- ZnO, ε_[11-20] = +2%, uniaxial: HISS calculated band gap 3.44 eV [experiment: unstrained ZnO (wurtzite, P63mc): band gap = 3.37 eV (bulk)]
- Ca2As2O7 (C2/m), on the lattice of Ca2Ta2O7: r²SCAN mean distance to the nearest neighbour 1.831 Å, mean distance from the As site to its 4 nearest neighbours 1.708 Å
- TiVBr6 (P-31m): HISS net moment 0.00 μB per atom
- Pd4CuIn (P3m1, trigonal): MS1 (remark: doubtful: the cells may be in different spin or electronic states, so their differences needn't come from the stated change) density of states within about 0.2 eV of the Fermi level 1.260 states/eV per atom